- Rb3Li2GaMo4O16 [I-42d]: r2SCAN mean phonon frequency ⟨ω⟩ for Rb atoms 69 cm^-1, mean phonon frequency ⟨ω⟩ for Li atoms 419 cm^-1, mean phonon frequency ⟨ω⟩ for Ga atoms 249 cm^-1, mean phonon frequency ⟨ω⟩ for Mo atoms 285 cm^-1, mean phonon frequency ⟨ω⟩ for O atoms 430 cm^-1
- epsilon-tricobalt nitride: r2SCAN mean phonon frequency ⟨ω⟩ for Co atoms 203 cm^-1, mean phonon frequency ⟨ω⟩ for N atoms 529 cm^-1
- monoclinic NbFeO₃F [P2₁/m, monoclinic]: r²SCAN+U mean phonon frequency ⟨ω⟩ for Fe atoms 180 cm^-1, mean phonon frequency ⟨ω⟩ for Nb atoms 271 cm^-1, mean phonon frequency ⟨ω⟩ for O atoms 436 cm^-1, mean phonon frequency ⟨ω⟩ for F atoms 271 cm^-1
- tetragonal Be₂TeSe [P4̄m2, tetragonal]: r2SCAN mean phonon frequency ⟨ω⟩ for Be atoms 451 cm^-1, mean phonon frequency ⟨ω⟩ for Te atoms 127 cm^-1, mean phonon frequency ⟨ω⟩ for Se atoms 159 cm^-1
- rhombohedral La₂SF₄ [R3̄m, rhombohedral]: r2SCAN mean phonon frequency ⟨ω⟩ for La atoms 131 cm^-1, mean phonon frequency ⟨ω⟩ for S atoms 200 cm^-1, mean phonon frequency ⟨ω⟩ for F atoms 269 cm^-1
- hexagonal Y2O2S [P-3m1]: r2SCAN mean phonon frequency ⟨ω⟩ for Y atoms 187 cm^-1, mean phonon frequency ⟨ω⟩ for O atoms 411 cm^-1, mean phonon frequency ⟨ω⟩ for S atoms 242 cm^-1
- rhombohedral EuOF (europium oxyfluoride) [R3̄m, rhombohedral]: r2SCAN mean phonon frequency ⟨ω⟩ for Eu atoms 143 cm^-1, mean phonon frequency ⟨ω⟩ for O atoms 387 cm^-1, mean phonon frequency ⟨ω⟩ for F atoms 271 cm^-1
- rhombohedral Cu₃K₃As₂ [R3̄m, rhombohedral]: r2SCAN mean phonon frequency ⟨ω⟩ for K atoms 110 cm^-1, mean phonon frequency ⟨ω⟩ for Cu atoms 120 cm^-1, mean phonon frequency ⟨ω⟩ for As atoms 153 cm^-1
- monoclinic VOF₃ (vanadium(V) oxyfluoride) [Pc, monoclinic]: r²SCAN+rVV10 mean phonon frequency ⟨ω⟩ for V atoms 393 cm^-1, mean phonon frequency ⟨ω⟩ for O atoms 474 cm^-1, mean phonon frequency ⟨ω⟩ for F atoms 328 cm^-1
- In3GaP4 [P-43m]: r2SCAN mean phonon frequency ⟨ω⟩ for In atoms 124 cm^-1, mean phonon frequency ⟨ω⟩ for Ga atoms 166 cm^-1, mean phonon frequency ⟨ω⟩ for P atoms 296 cm^-1
- tetragonal Ga₂MgTe₄ [P4̄2m, tetragonal]: r²SCAN+rVV10 mean phonon frequency ⟨ω⟩ for Mg atoms 239 cm^-1, mean phonon frequency ⟨ω⟩ for Ga atoms 157 cm^-1, mean phonon frequency ⟨ω⟩ for Te atoms 102 cm^-1
- tetragonal W₅Si₃ (pentatungsten trisilicide) [I4/mcm, tetragonal]: r2SCAN mean phonon frequency ⟨ω⟩ for W atoms 141 cm^-1, mean phonon frequency ⟨ω⟩ for Si atoms 356 cm^-1
- Zn3Mo2O9 [P21/m]: r2SCAN mean phonon frequency ⟨ω⟩ for Zn atoms 174 cm^-1, mean phonon frequency ⟨ω⟩ for Mo atoms 301 cm^-1, mean phonon frequency ⟨ω⟩ for O atoms 430 cm^-1
- cubic Ge₃P₄ [P4̄3m, cubic]: r2SCAN mean phonon frequency ⟨ω⟩ for Ge atoms 188 cm^-1, mean phonon frequency ⟨ω⟩ for P atoms 280 cm^-1
- monoclinic V₃BaO₈ [P2₁/m, monoclinic]: r²SCAN+U mean phonon frequency ⟨ω⟩ for Ba atoms 76 cm^-1, mean phonon frequency ⟨ω⟩ for V atoms 386 cm^-1, mean phonon frequency ⟨ω⟩ for O atoms 422 cm^-1
- Ga2CrS4 [P-1]: r²SCAN+rVV10 phonon band center 222 cm^-1, Debye temperature from the first moment of the phonon density of states 426 K, max. phononic bandgap width 34 cm^-1, zero-point energy 41.3 meV atom⁻¹, gravimetric heat capacity at constant volume (298 K) 0.489 J/g·K
- AcPaS4 [P4/mmm]: r²SCAN+rVV10 mean phonon frequency ⟨ω⟩ for Ac atoms 87 cm^-1, mean phonon frequency ⟨ω⟩ for Pa atoms 97 cm^-1, mean phonon frequency ⟨ω⟩ for S atoms 222 cm^-1
- orthorhombic Ba₃Se₂S [Immm, orthorhombic]: r²SCAN+rVV10 mean phonon frequency ⟨ω⟩ for Ba atoms 88 cm^-1, mean phonon frequency ⟨ω⟩ for Se atoms 112 cm^-1, mean phonon frequency ⟨ω⟩ for S atoms 167 cm^-1
- rhombohedral Nb₁₅Ba₂O₃₂ [R3̄, rhombohedral]: r2SCAN phonon band center 347 cm^-1, Debye temperature from the first moment of the phonon density of states 665 K, max. phononic bandgap width 24 cm^-1, zero-point energy 64.5 meV atom⁻¹, gravimetric heat capacity at constant volume (298 K) 0.435 J/g·K
- orthorhombic Ca₃AsN [Pnma, orthorhombic]: r2SCAN mean phonon frequency ⟨ω⟩ for Ca atoms 185 cm^-1, mean phonon frequency ⟨ω⟩ for As atoms 114 cm^-1, mean phonon frequency ⟨ω⟩ for N atoms 400 cm^-1
- orthorhombic MnSrO₂I [Cmcm, orthorhombic]: r²SCAN+U mean phonon frequency ⟨ω⟩ for Sr atoms 126 cm^-1, mean phonon frequency ⟨ω⟩ for Mn atoms 269 cm^-1, mean phonon frequency ⟨ω⟩ for O atoms 426 cm^-1, mean phonon frequency ⟨ω⟩ for I atoms 72 cm^-1
- Ba2(CN2)Cl2 [C2/m]: r²SCAN+rVV10 mean phonon frequency ⟨ω⟩ for Ba atoms 93 cm^-1, mean phonon frequency ⟨ω⟩ for C atoms 843 cm^-1, mean phonon frequency ⟨ω⟩ for N atoms 535 cm^-1, mean phonon frequency ⟨ω⟩ for Cl atoms 140 cm^-1
- MgZn7O8 [Cm]: r2SCAN mean phonon frequency ⟨ω⟩ for Mg atoms 358 cm^-1, mean phonon frequency ⟨ω⟩ for Zn atoms 185 cm^-1, mean phonon frequency ⟨ω⟩ for O atoms 451 cm^-1
- NaIO3 [Pnma]: r2SCAN mean phonon frequency ⟨ω⟩ for Na atoms 192 cm^-1, mean phonon frequency ⟨ω⟩ for I atoms 187 cm^-1, mean phonon frequency ⟨ω⟩ for O atoms 405 cm^-1